Computed values

* molybdenum (Pm-3n, No. 223): GGA-PBEsol density of states within about 0.2 eV of the Fermi energy 0.627 states/eV per atom
* Ni6In2C (Fm-3m, No. 225): revTPSS density of states within about 0.2 eV of the Fermi energy 0.654 states/eV per atom
* Zr4PdAg (Cmmm): r²SCAN density of states within about 0.2 eV of the Fermi energy 0.490 states/eV per atom
* GaSnO2 (R-3m, No. 166): GGA-PBEsol density of states within about 0.2 eV of the Fermi energy 0.103 states/eV per atom, G_H 55.93 GPa, Young's modulus E in the Hill approximation 147.9 GPa, elastic stiffness constant C11 240.2 GPa, elastic stiffness constant C12 110.4 GPa, elastic stiffness constant C13 48.66 GPa
* SrAlSi (I4_1md, No. 109), on the lattice of SrGaSi: GGA-PBEsol density of states within about 0.2 eV of the Fermi energy 0.421 states/eV per atom, ħω_p (directional average) 3.835 eV, in-plane Drude plasma frequency 3.962 eV, c-axis Drude plasma frequency 3.568 eV, orientation-averaged ρλ product 18.37 10⁻¹⁶ Ω m², resistivity–mean free path product in the basal plane 17.84 10⁻¹⁶ Ω m²
* NbGa (Cmcm, No. 63), -0.5% biaxial strain in the (010) plane: TM (remark: doubtful: the average over energy may be far from the value at the Fermi level itself, and can even change the other way) density of states within about 0.2 eV of the Fermi energy 0.266 states/eV per atom
* Er2AsO2 (I4/mmm, No. 139): GGA-PBEsol density of states within about 0.2 eV of the Fermi energy 2.071 states/eV per atom, spin polarization near the Fermi level -92.46 %, largest atomic spin magnetic moment 2.789 μB
* Pd5AgSe (P4/mmm, No. 123): GAM (remark: doubtful) density of states within about 0.2 eV of the Fermi energy 0.517 states/eV per atom
* HfNi2Si2 (I4/mmm), on the lattice of TiNi2Si2: GGA-PBEsol density of states within about 0.2 eV of the Fermi energy 0.633 states/eV per atom
* CaZn2Al2 (P4/mmm, No. 123): r²SCAN density of states within about 0.2 eV of the Fermi energy 0.262 states/eV per atom, ħω_p (directional average) 6.110 eV, in-plane Drude plasma frequency 6.476 eV, c-axis Drude plasma frequency 5.301 eV, orientation-averaged ρλ product 13.68 10⁻¹⁶ Ω m², resistivity–mean free path product in the basal plane 12.25 10⁻¹⁶ Ω m²
* TiTaRu2 (Cmcm, No. 63): WC (remark: doubtful: the average over energy may be far from the value at the Fermi level itself, and can even change the other way) density of states within about 0.2 eV of the Fermi energy 1.042 states/eV per atom
* MoPt3Al2 (P4/mmm, No. 123), on the lattice of MoRh3Al2: GGA-PBEsol density of states within about 0.2 eV of the Fermi energy 0.612 states/eV per atom
* ScCuCoGa (F-43m, No. 216), on the lattice of ScIrCoGa: LAK density of states within about 0.2 eV of the Fermi energy 0.294 states/eV per atom, average band velocity magnitude at E_F 5.417 10⁵ m/s, spin polarization near the Fermi level 27.35 %, largest atomic spin magnetic moment 1.765 μB
* ScRhNiCd (F-43m, No. 216): GGA-PBEsol density of states within about 0.2 eV of the Fermi energy 0.589 states/eV per atom, average band velocity magnitude at E_F 3.537 10⁵ m/s
* NbMnTe4 (P2/m, No. 10), on the lattice of IrMnTe4: vdW-DF-cx density of states within about 0.2 eV of the Fermi energy 0.583 states/eV per atom, spin polarization near the Fermi level 21.90 %, largest atomic spin magnetic moment 3.589 μB
* SrNiLiGa (R3m): M11-L density of states within about 0.2 eV of the Fermi energy 0.718 states/eV per atom, average band velocity magnitude at E_F 3.476 10⁵ m/s
* ZrRh2Pd (P4/mmm, No. 123): WC density of states within about 0.2 eV of the Fermi energy 0.938 states/eV per atom, average band velocity magnitude at E_F 3.740 10⁵ m/s
* Ta2AgAl (I4/mmm): r²SCAN density of states within about 0.2 eV of the Fermi energy 0.570 states/eV per atom, ħω_p (directional average) 5.502 eV, in-plane Drude plasma frequency 6.207 eV, orientation-averaged ρλ product 11.05 10⁻¹⁶ Ω m², resistivity–mean free path product in the basal plane 9.170 10⁻¹⁶ Ω m², ρλ figure of merit for c-axis transport 18.73 10⁻¹⁶ Ω m²
* ZnRhF6 (R-3, No. 148), +2.4% biaxial strain in the (0001) plane: OFR2 density of states within about 0.2 eV of the Fermi energy 0.720 states/eV per atom, spin polarization near the Fermi level -93.11 %, largest atomic spin magnetic moment 0.664 μB
* Ge7C (Cm, No. 8), on the lattice of Si7C: rVV10 density of states within about 0.2 eV of the Fermi energy 0.111 states/eV per atom
* WMoRuCu (Pmm2, No. 25): SG4 density of states within about 0.2 eV of the Fermi energy 0.757 states/eV per atom, average band velocity magnitude at E_F 3.838 10⁵ m/s, ħω_p (directional average) 5.165 eV, orientation-averaged ρλ product 8.742 10⁻¹⁶ Ω m²
* YAu (Cmcm, No. 63): HSE density of states within about 0.2 eV of the Fermi energy 0.615 states/eV per atom, average band velocity magnitude at E_F 4.321 10⁵ m/s
* NiAs-type IrSn, +0.5% biaxial strain in the (11-20) plane: HSE density of states within about 0.2 eV of the Fermi energy 0.288 states/eV per atom, average band velocity magnitude at E_F 10.56 10⁵ m/s, strain energy E_s 0.630 meV atom⁻¹, mean in-plane stress σ_∥ (positive = tensile) 1.097 GPa
* HfTaV2Ge2 (P4mm): WC density of states within about 0.2 eV of the Fermi energy 0.411 states/eV per atom
* CaHfIr (P4/nmm, No. 129): DFT-LDA density of states within about 0.2 eV of the Fermi energy 1.033 states/eV per atom
* ScPdSi (P6_3/mmc, No. 194), on the lattice of LaPdSi: HSE density of states within about 0.2 eV of the Fermi energy 0.526 states/eV per atom
* CaIrB (P-6m2): rVV10 density of states within about 0.2 eV of the Fermi energy 0.365 states/eV per atom, average band velocity magnitude at E_F 5.399 10⁵ m/s
* ZrWPtS6 (P3m1, No. 156): rVV10 density of states within about 0.2 eV of the Fermi energy 0.227 states/eV per atom, G_H 30.15 GPa, Young's modulus E in the Hill approximation 74.38 GPa, elastic stiffness constant C11 150.2 GPa, elastic stiffness constant C12 36.26 GPa, elastic stiffness constant C13 18.37 GPa
* PtMn (Pm-3m, No. 221), on the lattice of NiMn: HSE density of states within about 0.2 eV of the Fermi energy 0.299 states/eV per atom, spin polarization near the Fermi level -24.23 %, largest atomic spin magnetic moment 4.180 μB; vs observed: unstrained PtMn (tetragonal, P4/mmm): ordered moment 4.3 μB (for Mn, 290 K)
* HfPt2Au (I4/mmm, No. 139), +0.5% biaxial strain in the (001) plane: GGA-PBEsol density of states within about 0.2 eV of the Fermi energy 0.287 states/eV per atom, average band velocity magnitude at E_F 6.842 10⁵ m/s, strain energy E_s 0.677 meV atom⁻¹, mean in-plane stress σ_∥ (positive = tensile) 1.398 GPa
* Ti5Zr (P-62m, No. 189): r²SCAN+rVV10 density of states within about 0.2 eV of the Fermi energy 0.993 states/eV per atom
* Sr3Ga2As4 (C2/m): r²SCAN density of states within about 0.2 eV of the Fermi energy 0.078 states/eV per atom